Calculated properties

non-crystalline SiO$_{2}$ carrying 4.1 OH per nm² of surface, surface O atom (bonded to Si, and to B of the adsorbate; 0.5 Å below the adsorbate-free surface's top heavy atom; one of 2 alike) beside the adsorbed product of the step O-H* + O-B(OH)2* → (O)2B(OH)* + H2O (earlier: BCl3 binds at O-H and loses Cl as HCl, then H2O replaces the grafted group's Cl with OH, releasing HCl (twice)), areal coverage of 0.69 per square nanometer by PBEsol ΔSCF on r²SCAN+rVV10 geometries (remark: its lab check passed, but had no case like this; one small patch, and a learned potential made the glass; the surface is metastable, as it has a lower form; the product may have lower forms) → O 1s BE (vs. E$_{vac}$ of the adsorbate-free surface, one-point calibration to experiment) 538.57 eV, ΔBE(O 1s) vs. the substrate peak 0.41 eV
hydroxylated monoclinic HfO2(-111), with 2.3 terminal OH, 2.3 bridging OH and 2.3 H2O per nm², surface O atom (bonded to H and 2 Hf, and to Ti of the adsorbate; 1.0 Å below the adsorbate-free surface's top heavy atom) beside the adsorbed product of the step O-H* + Ti(OiPr)4 → O-Ti(OiPr)3* + iPrOH, coverage 0.76 per nm² by r²SCAN ΔSCF on r²SCAN+rVV10 geometries (remark: its lab check passed, but had no case like this; the product may have lower forms) → O 1s BE (vs. E$_{vac}$ of the adsorbate-free surface, one-point calibration to experiment) 536.60 eV, ΔBE(O 1s) vs. the substrate peak 1.86 eV, ΔBE_initial(O 1s) vs. substrate peak 1.01 eV, final-state contribution to the O 1s core-level shift relative to the substrate peak 0.85 eV